DFT results

| crystal | space group | case | functional | remark | result |
|---|---|---|---|---|---|
| Sr2Cu | Pnma | - | SOGGA | doubtful: it includes the strain energy of another functional's geometry | energy of formation 0.0 eV per atom |
| LuScCl4Br2 | C2 | - | optB88-vdW | - | mean electron mass 1.37 electron masses |
| Li2CdGeSe3Te | Cm | - | PET-OMat-S (machine-learned potential) | - | volume 27 Å³ per atom |
| monoclinic BaIrO3 | C2/m | Sn substituting for Ir (site 2 of 4), 1/6 substitution | r²SCAN | - | lattice constant a 10.08 Å; lattice constant b 5.789 Å; lattice constant c 15.18 Å; mean distance from the doped site to its 6 nearest neighbours 2.078 Å; change in volume per atom 1.703 % |
| Ba2TlNbO6 | R-3 | neutral vacancy on the O sublattice, supercell of 30 atoms | HSE | - | theoretical widest gap near the Fermi level 2.960 eV; theoretical gap between filled and empty levels 2.960 eV |
| Ag2HfCl6 | - | sheet | BEEF-vdW | - | ionization potential 7.2 eV |
| Zr2TiSe6 | P-31m | 2D sheet, 1-layer slab | HSE06+D3 | - | cleavage energy 0.3 J/m² |
| Sr5Si4 | - | (010)-oriented slab, t ≈ 7 Å, outermost Sr atoms replaced with La | HSE | - | work function 3.3 eV |
| rhombohedral MoB2 | - | Hf substituting for Mo, 1/8 substitution | GGA-PBEsol | - | density of states within about 0.4 eV of the Fermi level 0.268 states/eV per atom |
| SrMgPdGe2 | I-4m2 | Cd substituting for Pd, 1 in 5 | HSE | - | substitution energy 0.8 eV |
| ordered Zr0.75Ti0.25S2 | R-3m | 2D sheet, 2 layers thick | LDA | - | ionization potential 6.4 eV |
| ordered BaS0.25Se0.75 | Pmmm | - | HSE | - | theoretical widest gap near the Fermi level 2.865 eV; theoretical gap between filled and empty levels 2.865 eV |
| HfRuCoAl | F-43m | - | MACE-MPA-0 (machine-learned potential) | - | lowest optical phonon at the zone centre (negative if imaginary) 173.1 cm⁻¹ |
| UCdO4 | Cmmm | (010) surface, 14.1 Å film | LDA+SOC | - | ionization potential 6.9 eV |
| (110)-oriented CoNi5Cu4 surface | P4/mmm | 5.2 Å thick film | r²SCAN | - | work function 4.8 eV |
| ordered Sc0.75In0.25N | I4/mmm | Sn substituting for In, 1/4 substitution | r²SCAN | doubtful | substitution energy 0.9 eV |